Simulation summary

Task: estimate the r2SCAN with HSE06 band edges result for the S_N defect in beta-Ge3N4 (6h site at (0.33, 0.3, 0.25)) (remark: further charges may be stable).
Answer: full width at half maximum of the emission band at room temperature for hole capture at charge 0 0.77 eV

Q: What does r2SCAN with HSE06 band edges give for the F_O defect in pseudowollastonite-type BaGeO3 (8f (0.22, 0.41, 0.39))?
A: The full width at half maximum of the emission band at room temperature for hole capture at charge -1 is 0.75 eV.

Task: estimate the r2SCAN with HSE06 band edges result for the Al_Ca defect in orthorhombic Al4CaS7 in Pmn21.
Answer: luminescence band width at room temperature for capture of an electron by the defect with charge +1 0.61 eV

Q: What does r2SCAN with HSE06 band edges give for the v_N defect in orthorhombic Ba5N6Si2 in P212121 (4a (0.16, 0.74, 0.71)) (remark: further charges may be stable)?
A: The luminescence band width at room temperature for capture of an electron by the defect with charge +2 is 0.48 eV.

Q: What does r2SCAN+rVV10 with HSE06 band edges give for the Sc_i defect in orthorhombic SbScTe3 in Pnma?
A: The full width at half maximum of the emission band at room temperature for hole capture at charge +2 is 0.25 eV.

Q: What does r2SCAN with HSE06 band edges give for the Mg_Na defect in cubic CdCl8Na6 in Fm-3m (remark: further charges may be stable)?
A: The full width at half maximum of the emission band at room temperature for hole capture at charge 0 is 0.71 eV.

Task: estimate the r2SCAN with HSE06 band edges result for the v_B defect in monoclinic B6Ca2O11 in P21/c (Wyckoff position 4e at (0.2, 0.24, 0.31)) (remark: further charges may be stable).
Answer: luminescence band width at room temperature for capture of an electron by the defect with charge -2 1.01 eV

Q: What does HSE06 give for the Nb_Ti defect in orthorhombic BaO9Ti4 in Pmmn (Wyckoff position 4e at (0.25, 0.54, 0.69))?
A: The full width at half maximum of the emission band at room temperature for hole capture at charge 0 is 0.69 eV.

Q: What does r2SCAN with HSE06 band edges give for the Mg_Al defect in κ-Al2O3 (4a (0.18, 0.66, 0.01)) (remark: further charges may be stable)?
A: The luminescence band width at room temperature for capture of an electron by the defect with charge 0 is 0.82 eV.

Q: What does r2SCAN+rVV10 with HSE06 band edges give for the O_Cl defect in SiS2-type BeCl2?
A: The luminescence band width at room temperature for capture of an electron by the defect with charge 0 is 0.83 eV.

Task: estimate the r2SCAN with HSE06 band edges result for the Ge_As defect in monoclinic As2Ba3O16P4 in C2/c.
Answer: luminescence band width at room temperature for capture of an electron by the defect with charge 0 0.90 eV

Task: estimate the HSE06 result for F on Se's site in monoclinic As2Se3 in P21/c (site 4e at 0.13 0.62 0.6).
Answer: full width at half maximum of the emission band at room temperature for hole capture at charge 0 0.41 eV

Q: What does r2SCAN with HSE06 band edges give for P on Ga's site in GaAl2P3 in Cc?
A: The full width at half maximum of the emission band at room temperature for hole capture at charge +1 is 0.32 eV.

Q: What does r2SCAN with HSE06 band edges give for the v_Ga defect in rhombohedral GaO6Sc3 in R-3 (3b site (0, 0, 0.5))?
A: The luminescence band width at room temperature for capture of an electron by the defect with charge -2 is 0.64 eV.

Q: What does r2SCAN with HSE06 band edges give for N on O's site in BaGe2O5 in Cmce (site 8f at 0 0.17 0.4)?
A: The luminescence band width at room temperature for capture of an electron by the defect with charge 0 is 0.61 eV.

Task: estimate the r2SCAN with HSE06 band edges result for the S_F defect in rhombohedral ordered Sr0.5Ca0.5F2 in R-3m (6c (0, 0, 0.13)) (remark: further charges may be stable).
Answer: full width at half maximum of the emission band at room temperature for hole capture at charge -1 0.66 eV